DFT results

## TiN (Fm-3m, cubic), Ar in an interstitial position (Ar_i), Ar displaces one N atom and takes its lattice site, in equilibrium with Ar at 1 bar, neglecting compound formation
PBEsol on rescaled r2SCAN geometries results
remark: not checked against measurements; the small cell strains the interstitial, raising its energy
log10 of the argon solubility (atoms per host atom) at 100 °C: -197.7
log10 of the argon solubility (atoms per host atom) at 400 °C: -112.3
log10 of the argon solubility (atoms per host atom) at 800 °C: -72.6

## the fcc Al(111) / MnP-type NiSi(010) junction, listed from the bottom up, matched at 4:1 surface cells, strained by up to 2.2%, each crystal's close-packed rows turned from the last one's by 14°
PBEsol results
remark: the same calculation in r2SCAN missed its lab check; an idealized interface
W_a for NiSi over Al: 2.75 J/m2

## interface between SiO2 and Si(001) in model 3, Si dangling bond (backed by three Si, a centre of the Pb family) with added SH near the interface, in the silicon, 0.9 Å away from interface 1
r²SCAN results
remark: one site in one model; the site was built around H, so may be tight; a lower structure may be missing; not checked against measurements
passivation reaction energy (negative if exothermic) exchanging atoms with orthorhombic S8 and H2 molecules (Fermi level at mid-gap of Si): -1.57 eV
passivation reaction energy ΔE_r (products minus reactants, H2S source, 1/2 H2 by-product, E_F at mid-gap of Si): -1.29 eV

## reaction Co(Cp)* + H* → Co* + CpH* on Al/Co-terminated CoAl(110)
rev-vdW-DF2 results
remark: this method missed its lab check; the saddle is only one stage's, and another may be higher; the barrier may be too low, as DFT didn't follow the whole path; DFT didn't follow the whole path
activation energy E_a (reference: reactants adsorbed separately): 2.00 eV

## amorphous InGaZnO4, Zn atom (neighbours O at 1.94, 1.97 and 2.06 Å; nearest metal Zn at 3.19 Å; 1.72 Å from the defect) at an O vacancy (charge +2; the missing O was bonded to 3 In and 1 Zn; nearest metals Zn at 1.7 Å, In at 2.2 Å, In at 2.3 Å, Ga at 3.1 Å and Ga at 3.3 Å)
r2SCAN ΔSCF results
remark: not checked against measurements; a learned potential made the glass; includes a lasting rearrangement of the glass; without the cell's charged background, about 0.2 eV higher per unit of positive charge
Zn 2p binding energy relative to the average for zinc in the defect-free film: 1.12 eV

## bare tetragonal SrTiO3(001), SrO-ended, etch step *OH + *OH → *O + H2O(g) (H2O forming from OH and a neighbouring OH; once the site has reacted with 2 HF), 1.21 nm² cell
r2SCAN+rVV10 results
remark: not checked against measurements; the initial surface may have a lower form
overall reaction energy to the desorbed products: 2.00 eV
surface reaction energy before product desorption: 0.88 eV

## self-trapped holes (a peroxide at charge +2) in amorphous Ga-Zn oxide (Ga:Zn = 1:5), on atoms within a few Å of an O site at the top of the valence band, originally bonded to Zn at 1.91 Å, Zn at 1.92 Å, Zn at 2.06 Å, Zn at 2.08 Å
HISS results
remark: a learned potential made the glass; not checked against measurements, and a related check on crystals missed; a single hole may be bound too weakly; one site in one model; a lower form of another sort isn't counted
(2+/1+) thermodynamic transition level below the conduction band edge: 2.35 eV
(1+/0) thermodynamic transition level below the conduction band edge: 2.83 eV
(2+/1+) thermodynamic transition level above the valence band edge: 1.04 eV
(1+/0) thermodynamic transition level above the valence band edge: 0.57 eV

## gaseous PtS2⁺, quartet, rearranged, cation of: platinum disulfide
ωB97X-D3(BJ) results
remark: a ground state's spin is unsure
E_ZPE: 0.066 eV

## wz-AlN:Mg,Si with 25% Mg and 25% Si as percentages of all cation sites, unstressed, disorder represented by a single Al24Mg12Si12N48 quasirandom cell
HSE06 results
remark: this method missed its lab check
calculated E_gap (counting any defect levels): 4.2 eV

## beta-Si3N4, Se replacing N (Se_N), charge -3, on the N site with 3 Si at 1.73 to 1.74 Å, atom: Si with 3 N at 1.93 to 2.00 Å, 1 Se at 2.30 Å and 2 Si at 2.47 Å, 1.2 Å from the defect
HSE06 ΔSCF on r2SCAN geometries results
remark: such values missed their lab check; the frozen core may make Si's shifts 10 to 20% too large
Si 2p BE shift vs. pristine crystal: -2.56 eV

## hydroxylated anatase TiO2(001) with 4.7 terminal OH/nm², reaction O-TiCl3* + H2O → O-TiCl2(OH)* + HCl (co-reactant's ligand exchange; following O-H* + TiCl4 → O-TiCl3* + HCl; the grafted Ti is bonded to one O and one OH of the surface), surface cell area 1.28 nm²
ωB97M-V//r2SCAN+rVV10 results
remark: not checked against measurements; other bonds change too
reaction energy from separated reactants to separated products: -0.19 eV

## H_i in a-In-Zn-O (In:Zn = 1:2), 156-atom supercell, sample 3
r2SCAN + transition-state theory results
remark: a learned potential made the glass; the activation energy is too high, to judge by measurements
log10(D [cm²/s]) (q = +1, T = 100 °C): -20.0
log10(D [cm²/s]) (q = +1, T = 200 °C): -15.9
log10(D [cm²/s]) (q = +1, T = 300 °C): -13.1
log10(D [cm²/s]) (q = +1, T = 400 °C): -11.2